HSE06 run on NiAs-type barium oxide finished: calculated band gap = 3.81 eV [experiment: BaO (Fm-3m): band gap = 4.2 eV (single crystal)]
HSE06 run on UCuSn (P6_3/mmc) finished: electronic density of states near the Fermi level (within about 0.4 eV) = 0.502 states/eV per atom, spin polarisation of the electronic states near the Fermi level = 13.46 %, maximum spin magnetic moment on a single atom = 2.403 μB